Sc3AlN4 (space group I4/mmm), S substituting for N (next to 1 Al and 5 Sc), 1 in 16; PBEsol; calculated maximum gap around the Fermi energy: 0.439 eV; calculated HOMO-LUMO gap: 0.000 eV
GaAl₂As₃ (space group I4̄m2); HSE06@PBE; calculated Eg^dir: 1.975 eV
Zn2SnSiN4 (space group Pc); PBEsol; mean high-frequency relative permittivity: 6.149; orientationally averaged refractive index in the long-wavelength limit: 2.480
PdAu (space group R3̄m), (112̄0) slab, 8.6 Å film; PBE; density of electronic states g(E) within roughly 0.2 eV on either side of the Fermi level: 1.020 states/eV per atom
CoNiAl₂ (space group Pmma), (100) slab, 8.1 Å film; WC; density of electronic states g(E) within roughly 0.2 eV on either side of the Fermi level: 0.467 states/eV per atom
Ba₂TiTaO₆ (space group P4/mmm), neutral Tiᵢ, 30-atom cell, from the pure elements; r2SCAN (remark: doubtful: it includes the strain energy of another functional's geometry); E_f: 5.4 eV
ordered In₀.₅Ga₀.₅Se (space group P3̄m1), two-dimensional (2D) nanosheet, 2 layers; PBE0@PBE; electron affinity χ: 4.0 eV
ZrPtSe4, sheet; PBE (remark: doubtful: it includes the strain energy of another functional's geometry); E_mix (reference: PtSe₂ and ZrSe₂ sheets of the same type): 97.61 meV per atom
ordered Ga₀.₅Al₀.₅P (space group R3m); GFN1-xTB (tight binding); mean atomic volume: 22 Å^3/atom
SnO (space group Pmn2₁), two-dimensional (2D) nanosheet, 3 layers; optB88-vdW; calculated Eg^dir: 2.474 eV; vs measured: bulk SnO (P4/nmm): smallest direct gap 2.27 eV
MoSe₂, two-dimensional (2D) nanosheet, under -1% of biaxial strain in its plane; PBE; electron affinity χ: 3.7 eV
hcp Rh (space group P63/mmc), (10-11) surface, 10.3 Å film; PBEsol; average distance from each atom to its closest neighbor: 2.630 Å; film thickness t from the outermost nuclear positions: 8.414 Å; min. internuclear distance: 2.612 Å
BaScO₂I (space group C2/c), S_I, 1 in 6; PBEsol; a-axis lattice constant: 6.002 Å; b-axis length: 13.71 Å; c lattice constant: 5.622 Å; average bond length at the dopant site (21 nearest neighbors): 3.931 Å; relative change in mean atomic volume: -1.374 %
wurtzite GaN, Zn_Ga, 25% Zn; TASK (remark: doubtful: the moment doesn't fit the electron count, so bands are partly filled on this k-mesh); net magnetic moment of the simulation cell (spin only): 0.745 Bohr magnetons; largest single-site spin moment (m_max): 0.263 Bohr magnetons
LaYTa₂O₈ (space group P2), Zr_Ta (site 1 of 2), 1 in 4; PBE; net magnetic moment of the simulation cell (spin only): 0.946 Bohr magnetons; largest single-site spin moment (m_max): 0.162 Bohr magnetons
TiPdSi₂ (space group Pmn2₁), (100) slab, 5.9 Å film; PET-OMAD-S (machine-learned potential); surface energy σ: 1.4 J/m^2